| Formula | Symmetry | Functional | Remark | Net magnetic moment [μB per atom] |
|---|---|---|---|---|
| CoMn4NiPt2 | P4/mmm | DFT (r2SCAN) | - | 2.4 |
| Br2Mn9Se8 | P2 | r2SCAN+rVV10 | - | 0.0 |
| KZnP | P63/mmc | hybrid DFT (HSE06) | - | 0.0 |
| GePtY | Imm2 | DFT (r2SCAN) | - | 0.0 |
| CaF7Ta | Cmcm | hybrid DFT (HSE06) | - | 0.0 |
| Co3Ni | P63/mmc | DFT (r2SCAN) | - | 1.5 |
| Cl7Cs2Ru | Fm-3m | r2SCAN+rVV10 | the magnetic order is undecided | 0.3 |
| ordered PtTe0.5Se1.5 | P3m1 | DFT (r2SCAN) | - | 0.0 |
| Al2CePt2 | P4/nmm | DFT-PBE | - | 0.0 |
| Cs5I3Se | P4/mmm | r2SCAN+rVV10 | - | 0.0 |
| Fe2NbO6Sc | P1 | r2SCAN+U | - | 0.0 |
| LiBr·H2O | P2 | r2SCAN+D4 | - | 0.0 |
| Al6DyMn6 | Imm2 | DFT (r2SCAN) | 4f moments left out | 0.0 |
| ordered Ga0.25Al0.75As | P-4m2 | r2SCAN+rVV10 | - | 0.0 |
| InLiPt2 | Fm-3m | DFT (r2SCAN) | - | 0.0 |
| InMgNi4 | F-43m | DFT-PBE | - | 0.0 |